First-principles data

formula	space group	system	functional	γ_surf [J/m2]
CaAl2Si2-type BaCd₂As₂	-	(0001)-oriented surface, outermost layer Cd, subsurface As	r2SCAN+rVV10	0.67
monoclinic Ba₃Si₂As₄	C2/c	(0 1 0)-oriented surface, outermost layer Ba, subsurface Ba and 2 As	r2SCAN+rVV10	0.73
orthorhombic Y₄CS₂	Cmmm	(0 1 0)-oriented surface, outermost layer a half layer of Y₂C, subsurface Y	DFT-r2SCAN	1.15
Ag2CrO2(PO4)	C2/m	(201) surface, ending in Ag2O over 3 O	DFT-r2SCAN	0.30
cubic TaNi₄Pd	F4̄3m	(1 0 0)-oriented surface, outermost layer a half layer of Pd, subsurface 2 Ni	DFT-r2SCAN	2.61
orthorhombic MnIrSi	Pnma	(1 0 0)-oriented surface, outermost layer Mn, subsurface Ir	DFT-r2SCAN	1.92
Tl2CdSnTe4	I-42m	(110) surface, ending in half a plane of Tl over Te	r2SCAN+rVV10	0.32
wolframite-type MnWO₄	-	(0 1 1)-oriented surface, outermost layer O, subsurface Mn	r2SCAN+U	0.90
monoclinic ordered ZnGeAs₀.₅P₁.₅	C2	(0 0 1)-oriented surface, outermost layer a half layer of As, subsurface Zn	DFT-r2SCAN	0.92
CuAu-ordered In₀.₅Ga₀.₅P	-	(0 0 1)-oriented surface, outermost layer a half layer of Ga, subsurface P	DFT-r2SCAN	1.01
FeTi3S6	P-31c	(11-20) surface, ending in S (out of 3 S) over 2 S (out of 3 S), FeTi3, 3 S, 3 S and FeTi3	DFT-r2SCAN	0.51
NiPt2	I4/mmm	(103) surface, ending in NiPt2 over NiPt2	DFT-r2SCAN	1.76
trigonal Li₃DySb₂	P3̄m1	(101̄0)-oriented surface, outermost layer Li (out of LiSb), subsurface Sb (out of LiSb) and LiDy	DFT-r2SCAN	0.77
famatinite-type Cu₃AsSe₄	-	(0 0 1)-oriented surface, outermost layer a half layer of Cu, subsurface 2 Se	DFT-r2SCAN	0.42
hexagonal Rb₆HgSe₄	P6₃mc	(101̄0)-oriented surface, outermost layer Rb, subsurface 2 Rb	r2SCAN+rVV10	0.28
triclinic CuP₁₀	P1̄	(1 0 0)-oriented surface, outermost layer 4 P, subsurface 3 P	r2SCAN+rVV10	0.36
rhombohedral Cs₃Y₂Br₉	R3̄c	(101̄1)-oriented surface, outermost layer Br (out of CsBr₂), subsurface Br, CsBr (out of CsBr₂) and Y	r2SCAN+rVV10	0.21
orthorhombic CoRu	Pmma	(0 0 1)-oriented surface, outermost layer Co, subsurface Ru	DFT-r2SCAN	2.59
w-BN	P6₃mc	(213̄0)-oriented surface, outermost layer BN, subsurface BN	DFT-r2SCAN	2.35
monoclinic HfTa₅C₄	C2/m	(1 0 0)-oriented surface, outermost layer Ta₂C, subsurface HfTaC₂	DFT-r2SCAN	2.49
trigonal RbScCr₂O₈	P3̄m1	(101̄2)-oriented surface, outermost layer O, subsurface O and CrO₂	DFT-r2SCAN	0.31
CsCl-type OsAl	-	(1 0 0)-oriented surface, outermost layer a half layer of Al, subsurface Os	DFT-r2SCAN	2.91
bixbyite In₂O₃	Ia3̄	(1 1 1)-oriented surface, outermost layer 3 O, subsurface 3 O and 3 O	DFT-r2SCAN	1.01
orthorhombic ordered Sn₀.₇₅Ge₀.₂₅O₂	Immm	(0 1 0)-oriented surface, outermost layer 2 O, subsurface Sn₃GeO₄	DFT-r2SCAN	1.27
cubic CaIn	Pm3̄m	(1 1 0)-oriented surface, outermost layer CaIn, subsurface CaIn	DFT-r2SCAN	0.69
CoV2S4	C2/m	(100) surface, ending in half a plane of Co over S	DFT-r2SCAN	0.75
zinc blende MnSe	F4̄3m	(1 0 0)-oriented surface, outermost layer a half layer of Mn, subsurface Se	DFT-r2SCAN	0.69
CuHPO4	R-3	(11-20) surface, ending in O over PO, O and H	DFT-r2SCAN	0.70
orthorhombic BaSr₂O₃	Immm	(0 0 1)-oriented surface, outermost layer a half layer of BaO, subsurface Sr	DFT-r2SCAN	0.69
triclinic NaLuP₂S₆	P1̄	(1 0 1)-oriented surface, outermost layer S, subsurface S and S	DFT-r2SCAN	0.26
orthorhombic YPt₂Si	Pnma	(1 0 1)-oriented surface, outermost layer Y, subsurface Y and Pt₂Si	DFT-r2SCAN	1.44
monoclinic BaCr(PO₄)₂	C2/m	(0 0 1)-oriented surface, outermost layer a half layer of Ba, subsurface O	DFT-r2SCAN	0.84